## Ag₂HfSeO₆ in Fm-3m, cubic, lattice fixed to that of Ag₂HfTeO₆
TASK results
electron effective mass: 0.47 m_e

## InGa₄AlAs₆ in Pmm2, orthorhombic
vdW-DF results
electron effective mass: 0.04 m_e

## Nb₉AsO₂₅ in P4/n, tetragonal, uniaxial strain ε = -1.5% along [110]
DFT-PBEsol results
electron effective mass: 0.93 m_e

## Sc2S3 in Fddd, +1.6% uniaxial strain along [001]
DFT-HSE06 results
remark: doubtful
electron effective mass: 0.46 m_e

## C4Br4S3 in P-1, -1.5% biaxial strain in the (010) plane
r2SCAN+D3(BJ)-ATM results
remark: doubtful
electron effective mass: 1.39 m_e

## AgScSe2 in P3m1
DFT-PBEsol results
electron effective mass: 0.77 m_e

## HfZrS₄ in P-3m1, trigonal
rVV10 results
electron effective mass: 0.80 m_e

## wurtzite beryllium selenide
DFT-r2SCAN results
electron effective mass: 0.39 m_e

## CuCd₂ScTe₄ in I-42m, tetragonal
GAM results
remark: doubtful
electron effective mass: 0.29 m_e

## CI₃F₃Si in C2/m, monoclinic
vdW-DF-C09 results
electron effective mass: 1.15 m_e

## Ga₄Al₃As₇ in C2, monoclinic, C2 ordering, 62% unlike pairs
DFT-PBEsol results
electron effective mass: 0.06 m_e

## MgCdZn4Se6 in P3m1
DFT-HSE06 results
electron effective mass: 0.14 m_e

## C4H10N2S4 in P21/c
rVV10 results
electron effective mass: 1.40 m_e

## CdZn₃S₂Se₂ in Pmm2, orthorhombic
HLE17 results
electron effective mass: 0.19 m_e

## BeCd₆Te₇ in R3, rhombohedral
DFT-r2SCAN results
electron effective mass: 0.11 m_e

## C₆H₄F₈N₂O₆ in P-1, triclinic, (100) in-plane biaxial strain of -0.8%
rVV10 results
remark: doubtful
electron effective mass: 7.28 m_e